β-SiC, Zn at the C position, 1×10²⁰ cm⁻³ defects in the +4 charge state, Zn displaced on relaxation into an interstitial–vacancy-like pair, without phonon–carrier scattering
functional: PBEsol (partly with r2SCAN force constants) + T-matrix and Boltzmann transport
remark: the same calculation in r2SCAN missed its lab check on dopants that give free carriers; the defect's scattering is probably a little low; from a small supercell, whose images affect the defect strongly
average phonon-defect scattering rate at 2 THz: 1.5 ns⁻¹
average phonon-defect scattering rate at 3 THz: 180 ns⁻¹
average phonon-defect scattering rate at 4 THz: 260 ns⁻¹
average phonon-defect scattering rate at 6 THz: 130 ns⁻¹
average phonon-defect scattering rate at 8 THz: 170 ns⁻¹
average phonon-defect scattering rate at 12 THz: 140 ns⁻¹